Computed values

Crystal	Space group	Functional	Remark	Mixing energy relative to MgO and CdO in the Fm-3m structure [meV per atom]
ordered Mg₀.₂₅Cd₀.₇₅O	Pm-3m, No. 221	PBE	doubtful: it includes the strain energy of another functional's geometry	84.58